DFT results

crystal, symmetry, case, theory, result
beta-nickel oxalate, -, evaluated at temperature T = 600 K, r2SCAN+U, lattice thermal conductivity 3.8 W/(m K); isotopically pure lattice thermal conductivity 3.8 W/(m K); lattice thermal conductivity in 100 nm grains 3.3 W/(m K); lattice thermal diffusivity 1.1 mm²/s; isochoric heat capacity 3.37 MJ/(m³ K); heat capacity weighted anharmonic linewidth percent of frequency 4.1
huntite-type thulium aluminum borate, -, evaluated at temperature T = 600 K, r2SCAN, lattice thermal conductivity (a) 5.0 W/(m K); lattice thermal conductivity (b) 5.0 W/(m K); lattice thermal conductivity (c) 4.8 W/(m K)
Nd1 Rb1 Te4, P4/nbm, evaluated at temperature T = 300 K, r2SCAN+rVV10, lattice thermal conductivity (a) 1.6 W/(m K); lattice thermal conductivity (b) 1.6 W/(m K); lattice thermal conductivity (c) 0.61 W/(m K)
alpha-magnesium sulfate, -, evaluated at temperature T = 600 K, r2SCAN, lattice thermal conductivity (a) 6.0 W/(m K); lattice thermal conductivity (b) 3.9 W/(m K); lattice thermal conductivity (c) 3.5 W/(m K)